At the vdW-DF3-opt1 level, As substituting for Si in a sheet of SiP (1 in 32) shows an E_vac − EF of 4.68 eV. According to PET-OMat-S (machine-learned potential), triclinic Zr7SnNb2C4N6 (space group P1, #1) (short dopant–dopant distance) has a pair binding energy (negative = bound) of 0.162 eV. According to HSE06+D3(BJ), oxygen on the fluorine site (site 3 of 3) in monoclinic VB2F8 (space group C2/m, #12) (3.12% O substitution) has a computed ε(lowest unoccupied) − ε(highest occupied) of 2.542 eV, a total spin magnetic moment of the cell of 11 Bohr magnetons and a maximum site-projected spin moment of 2.736 Bohr magnetons. According to rev-vdW-DF2, a neutral magnesium self-interstitial in tetragonal magnesium silicide Mg3Si2 (space group P4/mbm, #127) (40 atoms/cell) has a density of states within about 0.4 eV of the Fermi energy of 0.278 states/eV per atom. According to HSE, O substituting for N (next to 1 Al and 5 Sc) in YSc3Al2N6 (space group Cm) (16.7% O) has a computed widest gap in the density of states around EF of 1.839 eV and a computed ε(lowest unoccupied) − ε(highest occupied) of 0.000 eV. According to WC, the (0001) surface of InSn3 (space group P63/mmc) (5.5 Å film) (remark: doubtful) has a density of states within about 0.2 eV of the Fermi energy of 0.524 states/eV per atom. According to r²SCAN, ZrTi3N4H4 (space group I4mm) has an optical reflectance for 589 nm light of 34.90 %, a RI at 589 nm of 3.802, a k (589 nm) of 0.549, a RI at 193 nm of 2.229 and a k (193 nm) of 1.785. At the r2SCAN+D3(BJ)-ATM level, GaBNP (space group C2/m) shows a ΔHf of -0.37 eV/atom. According to HSE, a (010)-oriented monoclinic InGaBP3 surface (space group Cm, #8) (3.7 Å thick film) has a surface energy γ of 0.54 J m-2. At the r2SCANh level, a neutral iron-on-aluminum antisite defect in tetragonal iron aluminum oxide FeAlO4 (space group I41md, #109) (36 atoms/cell) (remark: not the ground state; doubtful: the result may have an error that comes from the set-up or the analysis) shows a computed ε(lowest unoccupied) − ε(highest occupied) of 0.000 eV. At the HSE level, a neutral vacant zirconium site in cubic lanthanum zirconium oxide La3ZrO (space group Pm-3m, #221) (40 atoms/cell) shows a density of states within about 0.4 eV of the Fermi energy of 0.798 states/eV per atom. At the r2SCAN+rVV10 level, bismuth on the tellurium site (next to 2 Hf and 1 Zr) in monoclinic Hf3ZrS5Te3 (space group Pm, #6) (substitution level 1/6) (remark: doubtful: it includes the strain energy of another functional's geometry) shows a ΔE_sub of 1.50 eV.